r2SCAN meta-GGA run on GaAs (F4̄3m, #216), interstitial H at the As core of the perfect 60° dislocation, Burgers vector 1/2⟨110⟩, line along ⟨110⟩, glide plane (111), core structure: glide set, with a 5/7 ring and a single period, one defect per 16.0 Å of line (remark: this method missed its lab check in Si; includes the potential of a charged line, which depends on the cell) finished: binding energy to the dislocation (positive if they attract, Fermi level 0.16 eV above the valence band) = 1.34 eV, binding energy to the dislocation (positive if they attract, Fermi level 0.72 eV above the valence band) = 1.31 eV